Computed values

crystal; system; theory; remark; result
anatase TiO₂/SiO₂ (100) superlattice; 2 and 1 cation planes in turn, stress-free, space group P1, the ideal anatase cell's axes; r²SCAN+rVV10; not checked against measurements; "mean Ti polar displacement ⟨u_a⟩ 0.009 Å; mean Ti polar displacement ⟨u_b⟩ 0.018 Å; avg. Ti polar shift ∥ c 0.005 Å; ionic polarization calculated from formal charges 14.9 μC cm⁻²"
anatase TiO2 with 1 Gd for Ti and 1 Ta for Ti in 16 formula units; lowest arrangement found, stress-free, space group P1, the ideal anatase cell's axes a ≤ b; PBEsol; "not checked against measurements; includes local shifts around the defects"; "mean Ti polar displacement ⟨u_a⟩ 0.016 Å; mean Ti polar displacement ⟨u_b⟩ 0.009 Å; avg. Ti polar shift ∥ c 0.007 Å"
perovskite-type CaTiO₃/CaZrO₃ superlattice with (001) interfaces; 1 and 1 cation planes in turn, stress-free, space group P21, pseudocubic axes a ≤ b; r²SCAN+rVV10; not checked against measurements; "mean Ti polar displacement ⟨u_a⟩ 0.094 Å; mean Ti polar displacement ⟨u_b⟩ 0.000 Å; avg. Ti polar shift ∥ c 0.000 Å"
rutile TiO₂ supercell (16 formula units) with 1 Ce substituting for Ti; stress-free, space group Cm, the ideal rutile cell's axes a ≤ b; PBEsol; "not checked against measurements; the rutile cell can't hold a distortion that may lower it; functionals disagree on how polar it is; its symmetry isn't settled; undoped rutile TiO2 comes out much too soft; includes local shifts around the defects"; "mean Ti polar displacement ⟨u_a⟩ 0.000 Å; mean Ti polar displacement ⟨u_b⟩ 0.000 Å; avg. Ti polar shift ∥ c 0.087 Å"
anatase TiO₂ supercell of 16 formula units with 1 Mg and 2 Sb substituting for Ti; lowest arrangement found, stress-free, space group C2, the ideal anatase cell's axes a ≤ b; PBEsol; "not checked against measurements; includes local shifts around the defects"; "mean Ti polar displacement ⟨u_a⟩ 0.010 Å; mean Ti polar displacement ⟨u_b⟩ 0.010 Å; avg. Ti polar shift ∥ c 0.000 Å; ionic polarization calculated from formal charges 1.7 μC cm⁻²"